diamond cubic Si (Fd-3m), Al on Si's site next to interstitial C, charge 0, spin 1/2, about C2v symmetry, nucleus: Si with 4 Si at 2.33 to 2.36 Å, 3.24 Å from the atom with the most spin, mean of 4 alike | r2SCAN on HSE06 geometries (remark: the isotropic part lacks core polarization) | ²⁹Si isotropic hyperfine coupling constant -36.1 MHz | ²⁹Si dipolar hyperfine coupling T (A∥ = a_iso + 2T) -4.44 MHz